Task: estimate the r2SCAN result for a zinc substitutional (Zn(Ge)) in diamond-cubic germanium (site fraction 1/54) (remark: doubtful).
Answer: substitution energy 0.85 eV

Q: What does HSE06 give for silver incorporated on the silicon sublattice (Ag(Si)) in hexagonal pentatitanium trisilicide (site fraction 1/12)?
A: The substitution energy is 3.35 eV.

Task: estimate the WC result for tantalum incorporated on the molybdenum sublattice (Ta(Mo)) in Al₂MoO₆ (space group P4₂/mnm) (site fraction 1/4) (remark: doubtful: it includes the strain energy of another functional's geometry).
Answer: substitution energy -1.75 eV

Q: What does r2SCAN give for indium incorporated on the aluminum sublattice (In(Al)) (next to 1 C and 3 N) in Al₆C₃N₂ (space group R3̄m) (site fraction 1/18)?
A: The substitution energy is 2.30 eV.

Task: estimate the r2SCAN result for lead incorporated on the indium sublattice (Pb(In)) in Ba₃Pd₇In₂ (space group C2/m) (site fraction 1/6).
Answer: substitution energy 0.65 eV

Q: What does MACE-MPA-0 (machine-learned potential) give for lead incorporated on the indium sublattice (Pb(In)) in LaNi₂In (space group Pmma) (site fraction 1/8)?
A: The substitution energy is 0.30 eV.

Task: estimate the SevenNet-l3i5 (machine-learned potential) result for indium incorporated on the gallium sublattice (In(Ga)) in Ca₃GaO (space group Pm3̄m) (site fraction 1/8).
Answer: substitution energy -0.10 eV

Q: What does r2SCAN give for tantalum incorporated on the yttrium sublattice (Ta(Y)) (next to 4 P) in Y₄AsP₂ (space group P2₁/m) (site fraction 1/16)?
A: The substitution energy is 3.37 eV.

Task: estimate the SOGGA result for Hf substituting for V in V2MoSi (space group P42/mmc) (1 in 16) (remark: doubtful: it includes the strain energy of another functional's geometry).
Answer: substitution energy 0.96 eV

Q: What does r2SCAN+rVV10 give for Ni substituting for Mn (next to 4 Al and 8 Mn) in Mn2FeAl (space group P4mm) (1 in 16) (remark: doubtful: it includes the strain energy of another functional's geometry)?
A: The substitution energy is -0.48 eV.

Task: estimate the PET-OMat-S (machine-learned potential) result for W substituting for Pu in PuZn2 (space group Fd-3m) (1 in 8).
Answer: substitution energy 2.37 eV

Task: estimate the HSE06 result for scandium incorporated on the tantalum sublattice (Sc(Ta)) in TaNb₂W₅ (space group I4/mmm) (site fraction 1/4).
Answer: substitution energy 1.81 eV

Q: What does r2SCAN+SOC give for phosphorus incorporated on the sulfur sublattice (P(S)) (site 2 of 4) in a sheet of TaMo₃S₄Se₄ (site fraction 1/12) (remark: doubtful: it includes the strain energy of another functional's geometry)?
A: The substitution energy is 1.83 eV.

Task: estimate the PET-MAD-S 1.6 (machine-learned potential) result for tungsten incorporated on the tantalum sublattice (W(Ta)) (next to 6 Al and 6 Ta) in Ta₂Al (space group I4₁/amd) (site fraction 1/16).
Answer: substitution energy 0.33 eV

Q: What does PET-MAD-S 1.6 (machine-learned potential) give for I substituting for Te (site 1 of 4) in HfZrTa2Te8 (space group P-3m1) (1 in 24) (remark: doubtful: it includes the strain energy of another functional's geometry)?
A: The substitution energy is -0.54 eV.

Q: What does LDA give for Si substituting for Ge (next to 5 Ge, 2 Mo and 3 Ti) in TiMo2Ge6 (space group C222) (1 in 24) (remark: doubtful: it includes the strain energy of another functional's geometry)?
A: The substitution energy is -0.33 eV.